Calculated properties

Q: What does PBE0 give for NaMgZnAlS4 (space group I-4)?
A: The magnetic moment per atom is 0.00 μ_B/atom.